Calculated properties

Task: estimate the ωB97M-V/SMD//B3LYP-D4 with no outer waters result for [Te(PO₄)(OH)₅]2− in water (octahedral, singlet, ligand bound by 1 phosphoryl O; ligand, in any protonation state: phosphate).
Answer: Wiberg bond order from Te to the ligand's phosphoryl O 0.58, lowest Wiberg bond order from Te to hydroxide 0.59 and highest Wiberg bond order from Te to hydroxide 0.64